Computed values

Formula  Symmetry  Case  Method  Result
Ta2AlC  P63/mmc  Ir migration by the vacancy mechanism, on Al's site, paired with a vacancy of Al  r²SCAN  magnetic moment of the iridium atom in the minimum-energy configuration 0 Bohr magnetons; ground-state relaxation volume 0.2 Å3; shortest Ir-Al distance in the lowest-energy state 2.54 Å; shortest Ir-Ta distance in the lowest-energy state 2.72 Å
titanium  No. 194  substitutional Ir impurity  r²SCAN  local magnetic moment on Ir 0 Bohr magnetons; relaxation volume ΔV_rel -6.3 Å3; d_min(Ir-Ti) 2.75 Å